First-principles data

Task: estimate the r2SCAN+rVV10 result for a (001) slab of ammonium heptafluoroprotactinate [P2$_1$/c] (terminated by half a layer of H over H).
Answer: empty surface states below conduction bottom 0.10 eV and tensile surface stress averaged over directions 0.2 N/m

Q: What does r2SCAN+rVV10 with HSE06 band edges give for a substitutional Zr impurity at the Sb site in rhombohedral antimony triiodide [R-3] (in equilibrium with the phases into which the crystal would decompose)?
A: The formation energy with Fermi level at valence band top (charge +1) is -1.04 eV, the formation energy with Fermi level at valence band top (charge 0) is 0.73 eV, the formation energy with Fermi level at valence band top (charge -1) is 2.56 eV, the formation energy with Fermi level at valence band top (charge -2) is 4.57 eV and the formation energy with Fermi level at valence band top (charge -3) is 6.94 eV.

Task: estimate the r2SCAN result for a dilute Rh solute in Pd3S [Cmcm] (remark: it replaces Pd).
Answer: heat of solution at saturation 0.43 eV and change of volume -1.4 Å³ per solute atom

Q: What does r2SCAN with HSE06 band edges give for a substitutional Cl impurity at the O site in W$_2$O$_3$(PO$_4$)$_2$ [Pnma] (site 4c at 0.49 0.25 0.11) (remark: further charges may be stable)?
A: The unpaired electrons (charge +1) is 0.00 and the unpaired electrons (charge 0) is 1.

Task: estimate the r2SCAN+U result for mullite-type Mn2YO5.
Answer: volume 11.0 Å³ per atom

Task: estimate the r2SCAN result for the (0001) surface of Bi2Mg4O9 [P-3c1] (ending in Mg over 3 O, from the bulk band edges).
Answer: electron affinity 4.24 eV

Q: What does HSE06 give for BiUS$_4$ [P2/m]?
A: The theoretical layer band gap is 2.25 eV.

Q: What does HSE06 give for a (001) slab of Y$_3$BiO$_7$ [P-1] (terminated by half a layer of Bi over O, from the bulk band edges)?
A: The electron affinity is 3.34 eV.